r2SCAN run on rock-salt scandium nitride, (001)-oriented surface, 6.8 Å film (remark: doubtful: it includes the strain energy of another functional's geometry) finished: E_surf = 1.4 J/m²
PBE run on 1T-platinum diselenide, two-dimensional structure, 2 layers finished: VBM depth below vacuum = 4.8 eV
LDA run on iridium palladium nickel silicide (IrPd2Ni3Si3) (space group Amm2) (remark: doubtful: it includes the strain energy of another functional's geometry) finished: enthalpy of formation = -0.6 eV atom⁻¹
PBEsol run on ZrHg3 intermetallic (space group Pm-3m), tin atom occupying a zirconium lattice site, 1 in 8 finished: substitutional energy = 1.1 eV